Calculated properties

- MgZr$_{3}$Pt$_{2}$PdAl$_{2}$(010) (Amm2), 12.4-Å-thick slab: DFT-HSE06 (remark: doubtful: it includes the strain energy of another functional's geometry) surface energy γ 2.19 J m⁻²
- Cu$_{3}$Sn(111) (Pm-3m), 8.8-Å-thick slab: DFT-r2SCAN surface energy γ 0.83 J m⁻²
- Sr$_{4}$CaO$_{5}$(110) (I4/m), 11.3-Å-thick slab: r2SCAN+D4 surface energy γ 1.09 J m⁻²
- CaCo4In6 (I-42m), (001) surface, 4.8 Å film: HISS (remark: doubtful: it includes the strain energy of another functional's geometry) surface energy γ 0.95 J m⁻²
- In4P2AsSb (P3m1), (11-20) surface, 8.6 Å film: DFT-HSE06 (remark: doubtful: it includes the strain energy of another functional's geometry) surface energy γ 0.42 J m⁻²
- Li$_{2}$S(11-20) (P6$_{3}$/mmc), 9.7-Å-thick slab: LAK (remark: doubtful: it includes the strain energy of another functional's geometry) surface energy γ 0.54 J m⁻²
- Ga$_{2}$Al$_{3}$As$_{3}$Sb$_{2}$(100) (Imm2), 8.3-Å-thick slab: r2SCAN+SOC (remark: doubtful: it includes the strain energy of another functional's geometry) surface energy γ 0.68 J m⁻²
- La$_{3}$Si$_{2}$C$_{2}$(100) (I4/mmm), 9.5-Å-thick slab: DFT-PBEsol surface energy γ 1.31 J m⁻²
- NbW$_{4}$Mo(11-20) (P3m1), 6.7-Å-thick slab: PET-OMAD-S (machine-learned potential) surface energy γ 3.27 J m⁻²
- CaScAu4 (P4/mmm), (110) surface, 10.1 Å film: HISS (remark: doubtful: it includes the strain energy of another functional's geometry) surface energy γ 0.82 J m⁻²
- Ca$_{5}$MnP$_{4}$(010) (Cm), 8.1-Å-thick slab: r2SCAN+rVV10 (remark: not the ground state; doubtful: it includes the strain energy of another functional's geometry) surface energy γ 1.21 J m⁻²
- Sc5Co4Ga (P4/mmm), (101) surface, 9.2 Å film: DFT-r2SCAN (remark: doubtful: it includes the strain energy of another functional's geometry) surface energy γ 2.02 J m⁻²
- Rb$_{3}$OI(11-20) (P6$_{3}$/mmc), 7.7-Å-thick slab: DFT (LDA) (remark: doubtful: it includes the strain energy of another functional's geometry) surface energy γ 0.15 J m⁻²
- Rb2SrSn2Se4 (C2/m), (010) surface, 8.4 Å film: rev-vdW-DF2 (remark: doubtful: it includes the strain energy of another functional's geometry) surface energy γ 0.41 J m⁻²
- Zn5S3Se2 (Imm2), (010) surface, 9.7 Å film: DFT-HSE06 (remark: doubtful: it includes the strain energy of another functional's geometry) surface energy γ 0.48 J m⁻²
- Nb$_{4}$Au(100) (C2/m), 20.2-Å-thick slab: DFT-HSE06 (remark: doubtful: it includes the strain energy of another functional's geometry) surface energy γ 3.43 J m⁻²
- PdNiCu(110) (I4mm), 9.4-Å-thick slab: DFT-r2SCAN surface energy γ 1.81 J m⁻²
- PdRuF6 (R-3), (10-10) surface, 7.2 Å film: DFT-PBEsol surface energy γ 0.94 J m⁻²
- RbAlPH(11-20) (P6$_{3}$mc), 4.0-Å-thick slab: WC (remark: doubtful: it includes the strain energy of another functional's geometry) surface energy γ 0.49 J m⁻²
- GaAl$_{4}$P$_{4}$As(010) (Cm), 5.8-Å-thick slab: DFT-PBEsol surface energy γ 0.98 J m⁻²
- Au$_{3}$Ag(100) (I4/mmm), 8.1-Å-thick slab: WC (remark: doubtful: it includes the strain energy of another functional's geometry) surface energy γ 1.18 J m⁻²
- marcasite-type NiSe2 (Pnnm), (100) surface, 4.8 Å film: DFT-r2SCAN surface energy γ 0.78 J m⁻²
- TaFeB4 (P6/mmm), (11-20) surface, 6.2 Å film: DFT-r2SCAN (remark: doubtful: the cells may be in different spin or electronic states, so their differences needn't come from the stated change) surface energy γ 2.43 J m⁻²
- AuInBi (P3m1), (11-20) surface, 9.4 Å film: BEEF-vdW (remark: doubtful: it includes the strain energy of another functional's geometry) surface energy γ 0.40 J m⁻²
- LaRuGe(100) (P4/nmm), 4.3-Å-thick slab: PET-OMat-S (machine-learned potential) surface energy γ 1.06 J m⁻²
- CaY$_{3}$Zr$_{2}$N$_{6}$(100) (C2/m), 14.2-Å-thick slab: DFT-PBEsol surface energy γ 1.31 J m⁻²
- BaIrRhB$_{2}$(100) (I-4m2), 7.8-Å-thick slab: HSE12s (remark: doubtful: it includes the strain energy of another functional's geometry) surface energy γ 1.56 J m⁻²
- V$_{2}$Au$_{3}$(110) (P4/nmm), 7.0-Å-thick slab: DFT-r2SCAN (remark: not the ground state; doubtful) surface energy γ 1.08 J m⁻²
- In$_{5}$P$_{2}$As$_{3}$(100) (I-4m2), 4.2-Å-thick slab: PET-OMat-S+D3(BJ) (machine-learned potential) surface energy γ 0.61 J m⁻²
- CdAs$_{2}$(001) (P4$_{1}$2$_{1}$2), 10.3-Å-thick slab: DFT-PBEsol surface energy γ 0.34 J m⁻²
- AgBiOSe(101) (P4/nmm), 7.3-Å-thick slab: HSEsol+SOC (remark: doubtful: it includes the strain energy of another functional's geometry) surface energy γ 0.58 J m⁻²
- LaMn2SiN (Cmcm), (100) surface, 7.6 Å film: DFT-HSE06 (remark: not the ground state; doubtful: it includes the strain energy of another functional's geometry) surface energy γ 1.52 J m⁻²